Calculated properties

hybrid DFT (HSE06) run on H-occupied O vacancy in amorphous In-Zn oxide with In:Zn = 5:1 (remark: a learned potential made the glass; not checked against measurements; the RPA puts such levels lower in energy; some of its traps are shallow in r2SCAN, and may ionise in a larger cell; leaves out sites that trap nothing; at some sites another trap is over 1 eV lower) finished: standard deviation among sites of the thermodynamic charge transition level (+1/-1) = 0.27 eV